| formula | space group | theory | computed band gap [eV] | experimental value |
|---|---|---|---|---|
| rhombohedral lead metaniobate | R3m, no. 160 | hybrid DFT (HSE06) | 4.02 | - |
| tetragonal HfO$_{12}$Pb$_{4}$Ti$_{3}$ | I4mm, no. 107 | hybrid DFT (HSE06) | 3.33 | - |
| ScZrTi | P-6m2 | r2SCAN+rVV10 | 0.00 | - |
| tetragonal KIn2PTe2 | P-4m2 | hybrid DFT (HSE06) | 1.18 | - |
| orthorhombic BrIInRb | Pnma, no. 62 | HSE06+D3 | 1.47 | - |
| trigonal H$_{9}$IrLi$_{2}$Ni$_{6}$ | P$\bar{3}$1m, no. 162 | DFT (r2SCAN) | 0.00 | - |
| ZrCoBi | F-43m | G0W0 with spin-orbit coupling | 1.08 | - |
| cubic Ag$_{6}$LiPd | Fm$\bar{3}$m, no. 225 | DFT (r2SCAN) | 0.00 | - |
| chalcopyrite LiInS2 | I-42d | hybrid DFT (HSE06) | 3.27 | LiInS2 (Pna21): band gap = 3.56 eV (298 K) |
| triclinic Cs$_{3}$F$_{16}$O$_{2}$P$_{3}$ | P$\bar{1}$, no. 2 | r2SCANh | 6.19 | - |
| Zr4RhN2 | I4/mmm | DFT (PBEsol) | 0.00 | - |
| CsGaP | Immm | hybrid DFT (HSE06) | 0.44 | - |